Simulation summary

Calculations on the tetragonal V5CoPt4(110) surface (P4/mmm, No. 123) (7.5 Å film) with HSE06 hybrid DFT yield a density of states within about 0.2 eV of the Fermi level of 0.742 states/eV per atom.

Calculations on the hexagonal BaTlSb(10-10) surface (P63mc, No. 186) (8.4 Å film) with HSE06 hybrid DFT yield a theoretical band gap of 0.58 eV.

With HSE06 hybrid DFT, we obtain for orthorhombic Ta4Nb3W3 (Amm2, No. 38) a formation energy of -0.04 eV/atom.

Calculations on the orthorhombic Fe3Al2(010) surface (Fdd2, No. 43) (12.3 Å film) with HSE06 hybrid DFT (remark: doubtful: the cells may differ in a second way, such as a distortion that only some of them made, so their differences needn't come from the stated change) yield a magnetic moment of 1.53 μB/atom.

Calculations on a neutral Y vacancy in rhombohedral Y2Co17 (38-atom cell, Co-rich) with SevenNet-0 (machine-learned potential) yield a formation energy of 2.97 eV.

With HSE06 hybrid DFT, we obtain for the (100) surface of Au5In2 (C2/c) (13.1 Å film) (remark: doubtful) a density of states within about 0.2 eV of the Fermi level of 0.279 states/eV per atom.

With DFT (PBEsol), we obtain for a neutral interstitial H atom in orthorhombic Ti2NbSi6 (C222, No. 21) (36-atom cell, from the pure elements) a formation energy of 0.03 eV.

With r2SCAN meta-GGA, we obtain for a neutral S vacancy (site 3 of 3) in rhombohedral HgZn3S3Te (R3m, No. 160) (32-atom cell) (remark: doubtful: two programs disagree under PBEsol) a net spin moment of the cell of 0.000 μB.

With DFT (PBEsol), we obtain for Co3PtNi2 (P3m1) (remark: without LO-TO splitting) a highest zone-center phonon of 302 cm-1.

With DFT (PBEsol), we obtain for neutral antisite Sn on the Mg sublattice (14-fold site) in tetragonal BaMg6Sn2 (P4/mmm, No. 123) (36-atom cell, from the pure elements) a formation energy of -0.40 eV.

Calculations on MgTi2Co3 (P4/mmm) with r2SCAN meta-GGA yield a density of states within about 0.4 eV of the Fermi level of 0.442 states/eV per atom, a spin polarisation near the Fermi level of 34.18 % and a largest spin moment on one atom of 1.187 μB.

With HSE06 hybrid DFT, we obtain for Cd at the Ca position in orthorhombic CaScNi2Al4 (Amm2, No. 38) (1 in 4) a substitution energy of 0.64 eV.

Calculations on Pd15CuIn4 (P4/mmm) with r2SCAN meta-GGA yield a lattice constant a of 3.990 Å and a lattice constant c of 19.61 Å.

Calculations on neutral antisite Ag on the Pt sublattice (next to 4 Pt and 8 Zn) in tetragonal Pt3AgZn2 (P4/mmm, No. 123) (24-atom cell) with DFT (PBEsol) yield a density of states within about 0.4 eV of the Fermi level of 0.285 states/eV per atom.

With MS0, we obtain for triclinic K2Cu3Ge5O14 (P-1, No. 2) (remark: doubtful: it includes the strain energy of another functional's geometry) a formation energy of -1.63 eV/atom.

With HSE06 hybrid DFT, we obtain for a sheet of monoclinic MnSn2O2Cl2 (C2/m, No. 12) (2 layers) (remark: not the ground state) a magnetic moment of 0.71 μB/atom.

With HISS, we obtain for Ba at the Sr position in hexagonal SrRhAs (P63/mmc, No. 194) (1 in 8) (remark: doubtful: the cells may differ in a second way, such as a distortion that only some of them made, so their differences needn't come from the stated change) a density of states within about 0.4 eV of the Fermi level of 0.479 states/eV per atom.

With r2SCAN meta-GGA, we obtain for Cl at the Se position in a sheet of hafnium diselenide (1 in 32) a work function of 4.86 eV.

With HISS, we obtain for tetragonal Ca4ZnO5 (I4, No. 79) a theoretical band gap of 5.77 eV.

With rMS-RPBEl, we obtain for the tetragonal VPt4(110) surface (I4/m, No. 87) (4.3 Å film) a work function of 5.28 eV.

Calculations on Rb at the Ba position (site 1 of 2) in nine-layer rhombohedral barium ruthenate (16.7% Rb) with r2SCAN meta-GGA yield a density of states within about 0.4 eV of the Fermi level of 0.551 states/eV per atom.

With HISS, we obtain for the monoclinic Ca6SeTe5(010) surface (C2/m, No. 12) (6.6 Å film) a theoretical smallest direct gap of 1.949 eV.

With PBEsol+DMFT, we obtain for a neutral Co vacancy in C15 ZrCo2 (Fd-3m) (24-atom cell) a largest lasting moment of a d shell in the paramagnet of 0.281 μB and a largest instantaneous moment of a d shell of 1.494 μB.

With DFT (PBEsol), we obtain for the hexagonal EuHg3(0001) surface (P63/mmc, No. 194) (10.1 Å film) (remark: not the ground state) a work function of 3.76 eV.